crystal, case, functional, isotropic part of the nitrogen-14 hyperfine tensor [MHz], dipolar hyperfine coupling T of ¹⁴N (A∥ = A_iso + 2T) [MHz], e²Qq/h (¹⁴N) [MHz], nuclear quadrupole coupling asymmetry η, site spin magnetisation (Voronoi-cell integration) [electrons], PAW-sphere s spin population of the atom [electrons]
beta-trisilicon tetranitride, "C-for-N substitution next to a Ge-for-Si substitution, charge 0, spin 1/2, on the N site with 3 Si at a mean 1.73 Å, about Cs symmetry, nucleus: N with 3 Si at 1.74 to 1.75 Å, 2.84 Å from the atom with the most spin, mean of 2 alike", DFT-HSE06, 7.53, 3.52, -1.94, 0.01, 0.063, 0.003